First-principles data

We ran RPBE + transition-state theory with r2SCAN vibrations on Al2La in Fd-3m, #227 (ideal stoichiometry) (remark: the same calculation in r2SCAN missed its lab check on diffusion in compounds; a lower path may exist) and found that its Arrhenius activation energy at 300 °C of the net-transport (not tracer) diffusivity of La is 1.81 eV, its log10 of the net-transport (not tracer) diffusivity of La in cm²/s at 100 °C is -27.4, its log10 of the net-transport (not tracer) diffusivity of La in cm²/s at 300 °C is -18.8 and its log10 of the net-transport (not tracer) diffusivity of La in cm²/s at 400 °C is -16.5.

When a P_O center in beta-Ga2O3 (O site (CN = 3, 2 tetrahedral Ga neighbors), Q = +1, P off-site after relaxation, w/o free-carrier scattering, directional avg.) is calculated with r2SCAN + T-matrix and Boltzmann transport (remark: this method missed its lab check on dopants that give free carriers; the defect's scattering is probably a little low), the lattice thermal conductivity at 300 K (1e17 defects/cm³) is 18.7 W/(m K), the lattice thermal conductivity at 300 K (1e18 defects/cm³) is 18.7 W/(m K), the lattice thermal conductivity at 300 K (1e19 defects/cm³) is 18.1 W/(m K), the lattice thermal conductivity at 300 K (1e20 defects/cm³) is 14.9 W/(m K) and the lattice thermal conductivity at 300 K (1e21 defects/cm³) is 8.69 W/(m K).

When an adlayer of acac on Si-terminated NiSi2(111) (1.15 nm² cell, acac: acetylacetonate) is calculated with RPBE//rev-vdW-DF2 (remark: not checked against measurements), the mean formation energy per adsorbate (0.9 per nm², against CH4(g), H2O(g) and H2(g)) is 5.88 eV, the mean formation energy per adsorbate (1.7 per nm², against CH4(g), H2O(g) and H2(g)) is 5.98 eV, the mean formation energy per adsorbate (2.6 per nm², against CH4(g), H2O(g) and H2(g)) is 6.33 eV, the mean formation energy per adsorbate (3.5 per nm², against CH4(g), H2O(g) and H2(g)) is 6.40 eV, the mean formation energy per adsorbate (4.3 per nm², against CH4(g), H2O(g) and H2(g)) is 6.56 eV and the mean formation energy per adsorbate (5.2 per nm², against CH4(g), H2O(g) and H2(g)) is 6.88 eV.

We ran r²SCAN on the (H_i + H_i) complex in diamond cubic Si in Fd-3m, #227 (charge 0, nearly D2d symmetry, atom: one of the defect's two H, with 1 H as neighbours) and found that its single-atom (Einstein) wavenumber (stiffest axis, with all other atoms held) is 2717 cm-1, its single-atom (Einstein) wavenumber (middle axis, with all other atoms held) is 591 cm-1 and its single-atom (Einstein) wavenumber (softest axis, with all other atoms held) is 472 cm-1.

We ran PBEsol ΔSCF on r2SCAN+rVV10 geometries on a C atom (bonded to 2 H, O and C) of intact adsorbed SiMe3(OEt) on clean Mo(110) (adsorbed at an areal density of 0.89/nm²) (remark: its lab check passed, but had no case like this) and found that its core-level C 1s binding energy (from the Fermi level, calibrated to one measured line) is 286.48 eV.

We ran HSE06 on r2SCAN geometries on a Ga atom (bonded to 4 O; 3.66 Å from the defect) at an O vacancy holding one H (charge -1; as H on metal; the missing O was bonded to 1 In, 1 Ga and 2 Zn; nearest metals Zn at 1.4 Å, Ga at 1.6 Å, Zn at 2.3 Å, In at 2.4 Å and Ga at 3.4 Å) in amorphous InGaZnO_x (In/Ga/Zn molar ratio 1/3/2) (remark: such values missed their lab check; a learned potential made the glass; it may ionize in a larger cell; metals trap two of the electrons, and in HSE06 such forms are almost never as stable as charge +1) and found that its quadrupole coupling C_Q of ⁷¹Ga is 21.0 MHz.

We ran r2SCAN+rVV10 on Al(iBu)3 adsorbed on bare Cu(111) (intact molecule, surface coverage 0.67 nm^-2) and found that its shortest bond from adsorbate Al to surface Cu is 2.73 Å, its shortest bond from adsorbate H to surface Cu is 1.92 Å, its largest change in Al-C bond length on adsorption is 0.065 Å, its largest change in C-H bond length on adsorption is 0.026 Å and its largest change in C-C bond length on adsorption is -0.014 Å.

We ran rev-vdW-DF2 on the sublimation Ga2(C6H12NO)2(Me)4(s) → Ga2(C6H12NO)2(Me)4(g) (C6H12NO has SMILES CC([O-])=NC(C)(C)C) (molecular crystal, space group P-1, hypothetical packing copied from the Al analogue) (remark: this method missed its lab check on differences between like compounds; a free molecule has an imaginary mode) and found that its change in zero-point energy on sublimation is -5.3 kJ/mol.

We ran B2GP-PLYP-D3(BJ)//ωB97X-D3(BJ) on the loss of O⁻ from SO2F2 on gas-phase electron attachment to leave neutral SOF2 (remark: not checked against measurements) and found that its thermochemical threshold energy at 0 K is 2.69 eV.

We ran ωB97M-V/C-PCM//B3LYP-D4 with no outer waters on [RuF(OH)(H2O)4]²⁺ + HF ⇌ [RuF2(H2O)4]²⁺ + H2O in water (remark: not checked against measurements, and ωB97M-V/SMD's mean absolute error on binding constants is 8.1 log units) and found that its log10 of the equilibrium constant at 25 °C is -0.9.

We ran PBEsol on HSE06 geometries on a Mn_Si center in β-Si3N4 (charge +1, spin 1, about Cs symmetry, nucleus: Si with 4 N at 1.72 to 1.78 Å, 3.02 Å from the atom with the most spin) and found that its net spin on the atom (in its Voronoi cell) is 0.007 electrons.

When an O atom (neighbours Zn at 1.89 Å (which has 4 O), In at 2.05 Å (4 O), In at 2.08 Å (5 O); 3.48 Å from the defect) at interstitial H (charge -1; as H on metal; nearest metals Zn at 1.7 Å, In at 2.0 Å, Ga at 2.9 Å, Zn at 2.9 Å and Zn at 3.2 Å) in amorphous InGaZnO_x (In/Ga/Zn molar ratio 3/1/2) is calculated with LAK ΔSCF on r2SCAN geometries (remark: not checked against measurements; a learned potential made the glass; usually not the lowest form at this charge; without the cell's charged background, about 0.2 eV higher per unit of positive charge), the core-level O 1s binding-energy shift (relative to its element's mean in the defect-free film) is -0.14 eV.